With DD-RSH-CAM, we obtain for N-site Se (SeN) in wurtzite gallium(III) nitride (remark: further charges may be stable) a (1+/0) charge transition level above the VBM of 3.60 eV and a donor ionization energy (1+/0) of 0.03 eV. Calculations on a Cd vacancy (VCd) in CdGa4As4S (#160) with r²SCAN with HSE06 band edges (remark: further charges may be stable) yield a (1-/2-) charge transition level above the VBM of 0.49 eV and a (1-/2-) charge transition level below the CBM of 0.75 eV.